With r2SCAN, we obtain for Zr2PtSi2 (C2/m) a Si–Si nearest-neighbor distance of 2.38 angstrom, a nearest-neighbour Pt–Si distance of 2.41 angstrom and a nearest-neighbour Zr–Si distance of 2.74 angstrom.